First-principles data

An O atom (neighbours Ga at 1.92 Å (which has 4 O), In at 2.15 Å (5 O), In at 2.22 Å (6 O), In at 2.23 Å (6 O); 2.71 Å from the defect) at an O vacancy holding one H (charge +1; as H on metal; the missing O was bonded to 2 In and 2 Ga; nearest metals Ga at 2.0 Å, In at 2.1 Å, Ga at 2.3 Å, In at 2.7 Å and Ga at 3.3 Å) in In-Ga-O in the amorphous phase (In:Ga at. ratio 3:1) was studied in LAK on r²SCAN geometries (remark: such values missed their lab check; a learned potential made the glass), where its C_Q (e²qQ/h) of ¹⁷O equals 2.22 MHz and its EFG tensor asymmetry equals 0.69.
Within LAK on r²SCAN geometries, an O atom (bonded to 3 In and 1 Ga at 1.87 to 2.61 Å) in amorphous In-Ga-Zn-O (In:Ga:Zn = 5:1:6) (pristine, quenched model 1) (remark: such values missed their lab check; a learned potential made the glass) is found to have a C_Q (e²qQ/h) of ¹⁷O of 3.12 MHz.
An O atom (of a hydroxyl; neighbours Ga at 1.87 Å (which has 3 O), In at 2.18 Å (5 O); H at 0.984 Å; 0.98 Å from the defect) at an O vacancy holding two H (charge +2; as one H on metal and a hydroxyl; the missing O was bonded to 3 In and 1 Ga; nearest metals Ga at 1.9 Å, In at 2.3 Å, In at 2.4 Å, In at 2.6 Å and In at 3.5 Å) in low-density amorphous InGaZnO4 (5.53 g/cm³) was studied in r2SCAN (remark: such values missed their lab check; a learned potential made the glass; includes a lasting rearrangement of the glass), where its C_Q (e²qQ/h) of ¹⁷O equals 7.25 MHz and its EFG tensor asymmetry equals 0.46.
Within r2SCAN, an O atom (bonded to 1 Ga and 3 Zn; 3.92 Å from the defect) at interstitial H (charge +1; as a hydroxyl; nearest metals Ga at 2.3 Å, Zn at 2.4 Å, Zn at 2.5 Å, Zn at 2.6 Å and In at 3.1 Å) in amorphous In-Ga-Zn-O (In:Ga:Zn = 1:1:2) (remark: such values missed their lab check; a learned potential made the glass) is found to have a C_Q (e²qQ/h) of ¹⁷O of 3.15 MHz and an EFG tensor asymmetry of 0.47.
An O atom (bonded to 4 In; 3.98 Å from the defect) at an O vacancy (charge 0; the missing O was bonded to 3 In; nearest metals In at 1.9 Å, In at 2.5 Å, In at 2.5 Å, In at 3.1 Å and In at 3.3 Å) in In-Zn-O in the amorphous phase (In:Zn at. ratio 5:1) was studied in HSE06 on r²SCAN geometries (remark: such values missed their lab check; a learned potential made the glass; it may ionize in a larger cell), where its C_Q (e²qQ/h) of ¹⁷O equals -1.65 MHz.
An O atom (bonded to 2 Ga and 1 Zn; to 1 In, 1 Ga and 1 Zn without the defect; 3.33 Å from the defect) at an O vacancy (charge +2; the missing O was bonded to 2 In, 1 Ga and 1 Zn; nearest metals Zn at 1.8 Å, Ga at 2.5 Å, In at 2.6 Å, In at 2.7 Å and Zn at 3.5 Å) in amorphous In-Ga-Zn-O (In:Ga:Zn = 4:2:3) was studied in r2SCAN (remark: such values missed their lab check; a learned potential made the glass; the structure isn't a minimum in HSE06), where its C_Q (e²qQ/h) of ¹⁷O equals 4.53 MHz and its EFG tensor asymmetry equals 0.34.
Within HSE06 on r²SCAN geometries, an O atom (bonded to 3 In; to 2 In and 1 Ga without the defect; 2.79 Å from the defect) at an O vacancy holding one H (charge -1; as H on metal; the missing O was bonded to 3 In and 1 Zn; nearest metals In at 1.7 Å, Zn at 2.1 Å, In at 2.5 Å, In at 2.6 Å and In at 3.4 Å) in amorphous In-Ga-Zn-O (In:Ga:Zn = 5:1:3) (remark: such values missed their lab check; a learned potential made the glass; it may ionize in a larger cell; metals trap two of the electrons, and in HSE06 such forms are almost never as stable as charge +1) is found to have a C_Q (e²qQ/h) of ¹⁷O of 6.19 MHz.
Within HSE06 on r²SCAN geometries, an O atom (bonded to 2 In and 2 Ga at 1.92 to 2.28 Å) in amorphous In-Ga-Zn-O (In:Ga:Zn = 2:2:1) (pristine, quenched model 4) (remark: such values missed their lab check; a learned potential made the glass; the sign means little, as η is near 1) is found to have a C_Q (e²qQ/h) of ¹⁷O of 2.50 MHz.